Calculated properties

* CoAl<sub>5</sub> intermetallic (I4/mcm): r2SCAN meta-GGA formation energy per atom -0.23 eV per atom
* Ni<sub>3</sub>Al<sub>2</sub>Si (nickel aluminum silicide) (Cmmm): r2SCAN meta-GGA theoretical band gap 0.00 eV
* Cs<sub>3</sub>KRu<sub>2</sub>O<sub>8</sub> (cesium potassium ruthenium oxide) (P-3m1): r2SCAN meta-GGA effective mass of holes in the a–b plane 21 m₀
* Sr<sub>5</sub>Se<sub>7</sub> (strontium selenide) (P-1): r2SCAN+rVV10 stiffness matrix element C<sub>44</sub> 16.4 GPa, stiffness matrix element C<sub>55</sub> 15.9 GPa, stiffness matrix element C<sub>66</sub> 20.3 GPa, stiffness matrix element C<sub>14</sub> -0.2 GPa, stiffness matrix element C<sub>15</sub> 2.3 GPa, stiffness matrix element C<sub>16</sub> -1.1 GPa
* SrCaPd (Pnma): r2SCAN meta-GGA strontium 4d density of states at the Fermi energy per eV per strontium atom 0.72, calcium 3d density of states at the Fermi energy per eV per calcium atom 0.36, palladium 4d density of states at the Fermi energy per eV per palladium atom 0.091
* K<sub>2</sub>CuZnF<sub>6</sub> (potassium copper zinc fluoride) (P4/mmm): r2SCAN meta-GGA magnetic moment per atom 0.00 μB per atom
* YAuAl4 (Cmcm): r2SCAN meta-GGA color coordinate L* 83, CIELAB a* (+ red, − green) 1, b* -1, CIELAB chroma 1
* AlBa<sub>4</sub>SbO<sub>8</sub> (Cmmm): r2SCAN shifted to the HSE06 gap photon energy at which the direct absorption coefficient reaches 1 μm⁻¹ 4.66 eV, theoretical blueshift of the absorption onset from the bandgap 0.23 eV, photon energy at which the direct absorption coefficient reaches 10 μm⁻¹ 5.29 eV, direct-transition absorption coefficient α(589 nm) 0.00 per μm, limiting efficiency of a 0.5-micrometre-thick solar cell based on the direct absorption spectrum 0.0 %
* La<sub>2</sub>MgGe<sub>6</sub> (lanthanum magnesium germanide) (C2/m): r2SCAN meta-GGA zz component of the La electric-field-gradient tensor in its principal axis system -3.69 ×10²¹ V/m², electric field gradient asymmetry η at the lanthanum nucleus 0.39, La quadrupolar coupling magnitude 18.4 MHz, frequency of the uppermost La NQR line 3.88 MHz, zz component of the Mg electric-field-gradient tensor in its principal axis system 1.73 ×10²¹ V/m², electric field gradient asymmetry η at the magnesium nucleus 0.48
* FeGeO<sub>3</sub> clinopyroxene: r2SCAN+U n(Fe 3d) per atom summed over filled states 6.2, normalized first moment of the occupied Fe 3d projected density of states about the VBM -3.47 eV, n(Ge 4s) per atom summed over filled states 0.5, normalized first moment of the occupied Ge 4s projected density of states about the VBM -9.50 eV, n(Ge 4p) per atom summed over filled states 1.0, normalized first moment of the occupied Ge 4p projected density of states about the VBM -6.42 eV
* Y<sub>2</sub>PtAu intermetallic (Pmc2<sub>1</sub>): r2SCAN meta-GGA formation energy per atom -1.16 eV per atom
* Ti<sub>2</sub>RhPd intermetallic (I4/mmm): r2SCAN meta-GGA spectral reflectance R(λ) at 450 nm 48 %, spectral reflectance R(λ) at 550 nm 48 %, spectral reflectance R(λ) at 633 nm 55 %, spectral reflectance R(λ) at 650 nm 57 %